First-principles data

Task: estimate the HSE06-D3//r2SCAN+rVV10 result for Si2H6 adsorbed on dried amorphous SiO2, with strained, exposed Si and 1.4 free OH per nm² (coverage 0.69 per nm², reacted: split into Si2H5 (on O) and H (on Si), 1 Si-H bond opened) (remark: the same calculation in r2SCAN+rVV10 missed its lab check; one small patch, and a learned potential made the glass; the surface is metastable, as it has a lower form; other products may be lower).
Answer: reactive adsorption energy from the gas (negative if exothermic) -2.96 eV